First-principles data

Compound  Functional  Remark  300 K min. thermal conductivity (Cahill-Pohl) [W/m·K]  Cahill-Pohl minimum thermal conductivity at high temperature [W/m·K]  Longitudinal acoustic velocity [km/s]  Transverse sound velocity [km/s]
amorphous InGeTeSe (atomic ratio In:Ge:Te:Se = 11:44:18:27)  r²SCAN+rVV10  a learned potential made the glass; its conductivities tend to be high  0.36  0.37  2.92  1.60
amorphous Zr–Ti–Hf–O (22.3 at.% Zr, 7 at.% Ti, 4 at.% Hf and 66.7 at.% O)  r²SCAN+rVV10  a learned potential made the glass  1.1  1.3  5.94  3.05
amorphous Sc49Zr30Hf21 oxide  r²SCAN+rVV10  a learned potential made the glass  1.1  1.2  5.81  3.00
amorphous Sb27Ge20Se53  r²SCAN+rVV10  a learned potential made the glass; its conductivities tend to be high  0.28  0.28  2.34  1.27
amorphous GeAsSbTe (atomic ratio Ge:As:Sb:Te = 7:25:6:62)  r²SCAN+rVV10  a learned potential made the glass; its conductivities tend to be high  0.24  0.25  2.21  1.20
amorphous Sn–Zn–O (25.1 at.% Sn, 12.4 at.% Zn and 62.5 at.% O)  r²SCAN+rVV10  a learned potential made the glass  0.96  1.1  5.20  2.66
amorphous Ge23As18Sb18Se41  r²SCAN+rVV10  a learned potential made the glass; its conductivities tend to be high  0.31  0.31  2.51  1.37
amorphous Si–Ca–O–N (27.2 at.% Si, 16 at.% Ca, 29.5 at.% O and 27.3 at.% N)  r²SCAN+rVV10  a learned potential made the glass  1.2  1.5  7.10  3.93
amorphous SbTe (atomic ratio Sb:Te = 17:83)  r²SCAN+rVV10  a learned potential made the glass; its conductivities tend to be high  0.23  0.23  2.18  1.16
amorphous Ga–Si–W–In–O (14.2 at.% Ga, 10.2 at.% Si, 6.8 at.% W, 2.7 at.% In and 66.1 at.% O)  r²SCAN+rVV10  a learned potential made the glass; the cells have voids  0.78  0.84  4.20  2.33
amorphous GeTeSe (atomic ratio Ge:Te:Se = 49:28:23)  r²SCAN+rVV10  a learned potential made the glass; its conductivities tend to be high  0.33  0.33  2.68  1.48
amorphous Si–Ca–Mg–O (21.6 at.% Si, 14.1 at.% Ca, 3.5 at.% Mg and 60.8 at.% O)  r²SCAN+rVV10  a learned potential made the glass  1.0  1.2  5.82  3.22
amorphous B78Si13H9 at 1.985 g/cm³  r²SCAN+rVV10  a learned potential made the glass  1.7  2.6  9.76  6.18
amorphous GaGeSe (atomic ratio Ga:Ge:Se = 20:44:36)  r²SCAN+rVV10  a learned potential made the glass; its conductivities tend to be high  0.49  0.51  3.66  2.10
amorphous Ta–Y–Hf–O (18.5 at.% Ta, 9.9 at.% Y, 3.5 at.% Hf and 68.1 at.% O)  r²SCAN+rVV10  a learned potential made the glass  0.85  0.93  4.57  2.40
amorphous Al–Ta–Ti–O (13.1 at.% Al, 12.1 at.% Ta, 8.4 at.% Ti and 66.5 at.% O)  r²SCAN+rVV10  a learned potential made the glass  1.0  1.1  5.16  2.84
amorphous Ge–Ba–Si–O (14.8 at.% Ge, 14.1 at.% Ba, 9.1 at.% Si and 62 at.% O)  r²SCAN+rVV10  a learned potential made the glass  0.66  0.70  3.90  2.06
amorphous Ti51Nb39Si10 oxide  r²SCAN+rVV10  a learned potential made the glass  0.99  1.1  5.31  2.89
amorphous La–Zr–Ge–O (19.4 at.% La, 14.6 at.% Zr, 2.6 at.% Ge and 63.4 at.% O)  r²SCAN+rVV10  a learned potential made the glass  0.85  0.94  5.01  2.54
amorphous Hf53Sr47 oxide  r²SCAN+rVV10  a learned potential made the glass  0.71  0.76  4.15  2.15
amorphous Sn71Ga16Mg13 oxide  r²SCAN+rVV10  a learned potential made the glass  1.0  1.1  5.45  2.81
amorphous GeTeS (atomic ratio Ge:Te:S = 8:9:83)  r²SCAN+rVV10  a learned potential made the glass; its conductivities tend to be high  0.31  0.32  2.52  1.35
amorphous La64Ti36 oxide  r²SCAN+rVV10  a learned potential made the glass  0.83  0.92  4.94  2.49
amorphous Al54Y31Si15 oxide  r²SCAN+rVV10  a learned potential made the glass  1.2  1.4  6.55  3.57